Calculated properties

When gaseous SnF2Br2 (name: dibromodifluorotin) is calculated with PBE0-D3(BJ)//ωB97X-D3(BJ) (remark: not checked against measurements), the IP_vert is 11.31 eV, the IE_ad is 10.95 eV, the EA (vertical) is 1.54 eV, the adiabatic electron affinity EA_ad is 2.69 eV and the first VDE of the corresponding monoanion is 3.74 eV.
We ran optB88-vdW//rev-vdW-DF2 on the reaction MoOCl4(g) + 5 BH3(g) → Mo(s) + 4 BH2Cl(g) + BH2OH(g) + 2 H2(g) (remark: this method missed its lab check, putting depositions too far uphill) and found that its electronic energy of reaction is -4.12 eV, its reaction Gibbs energy at 200 °C with all gaseous species at partial pressures of 1 bar is -4.73 eV, its reaction Gibbs energy at 300 °C with all gaseous species at partial pressures of 1 bar is -4.87 eV and its reaction Gibbs energy at 400 °C with all gaseous species at partial pressures of 1 bar is -5.00 eV.